Calculated properties

optB88-vdW//rev-vdW-DF2 gives the reaction Ti(N(CH3)2)2Cl* → Ti(N(CH3)2)Cl* + N(CH3)2* on Si-terminated C54-TiSi2(111) (remark: the same calculation in rev-vdW-DF2 missed its lab check) a forward barrier E_a,fwd, referenced to the adsorbed reactant of 0.05 eV. TASK gives a Si vacancy near the interface of pseudomorphic Si0.75Ge0.25 on Si(001) (3.4 Å into the Si0.75Ge0.25 from interface 1, at a site bonded to 4 Si) (remark: one site in one model; a nearby site is lower; a lower state of another sort isn't counted; the same calculation in HSE06 missed its lab check) an effective correlation energy U_eff at charge state +1 of 0.03 eV, an effective correlation energy U_eff at charge state 0 of 0.85 eV and an effective correlation energy U_eff at charge state -1 of -0.61 eV. CCSD(T)//ωB97X-D3(BJ) predicts that dissociative electron attachment to gas-phase SiH2(OH2) producing SiH2⁻ and H2O (remark: not checked against measurements) has an E_th (thermochemical, 0 K) of -0.54 eV. r2SCAN + Boltzmann transport predicts that bcc Mo(100) surface with one Al adatom per surface cell (slab cell with in-plane area A = 159 Å^2) (remark: this method missed its lab check; the bare face reconstructs in this cell) has a 1 − p, with p the Fuchs specularity parameter (0 for specular reflection) of 0.744, a dρ/d(1/t) per surface in the thick-film limit of 9.52 μΩ cm nm, a diffuse scattering cross section per defect of 17.6 Å² and a surface-defect resistivity increase times thickness, referred to the clean surface, per 1 nm⁻² of defects of 2.25 μΩ cm nm. B2GP-PLYP-D3(BJ)//ωB97X-D3(BJ) gives gaseous FeCl2 (name: iron dichloride) (remark: not checked against measurements; spin-contaminated) a vertical EA of 1.92 eV, an adiabatic EA of 1.92 eV and a vertical detachment energy (VDE) of the anion of 1.97 eV. LAK ΔSCF on r2SCAN geometries predicts that an In atom (with a share of the trapped electrons; neighbours O at 2.14 and 2.20 Å; nearest metal Zn at 2.62 Å; 3.81 Å from the defect) at an O vacancy holding one H (charge -1; as H on metal; the missing O was bonded to 1 Ga and 2 Zn; nearest metals Ga at 1.9 Å, Zn at 2.0 Å, Zn at 2.5 Å, Zn at 3.5 Å and Zn at 3.6 Å) in amorphous In-Ga-Zn oxide (In:Ga:Zn = 1:1:4) (remark: not checked against measurements; a learned potential made the glass; metals trap two of the electrons, and in HSE06 such forms are almost never as stable as charge +1; includes a lasting rearrangement of the glass; without the cell's charged background, about 0.2 eV higher per unit of positive charge) has an In 3d core-level binding energy shift relative to the In average in the defect-free film of -0.01 eV. ωB97M-V//ωB97X-D3(BJ) gives dissociative electron attachment to gas-phase Bi(NH2)3 producing Bi(NH2)2⁻ and NH2 (remark: not checked against measurements) an E_th (thermochemical, 0 K) of 1.34 eV. r2SCAN+rVV10 gives GaN:Lu (8.33 cat%), layered hexagonal structure with the layers fixed flat (wz (0001) in-plane lattice, ε_∥ = 0%, 1 SQS, Ga44Lu4N48) (remark: the same calculation in HSE06 missed its lab check) a calculated energy gap (counting any defect levels) of 2.26 eV.